DFT results

According to PBE, PbSn3S4 [R-3m] (at 1.5 GPa) has an average volume per atom of 24.8 Å^3/atom.